Simulation summary

According to MACE-MPA-0 (machine-learned potential), Sc₂GeS [P3m1, trigonal] has a C44 of 67.38 GPa, an isotropic Poisson ratio (VRH) of 0.302, a polycrystalline longitudinal elastic wave velocity vl of 5.513 km/s, a shear sound speed (polycrystalline) of 2.935 km/s and a θD from the mean sound velocity of 363.7 K.

At the rVV10 level, MoZrSeTe₃ [P3m1, trigonal] shows a ΔHf of -0.54 eV per atom.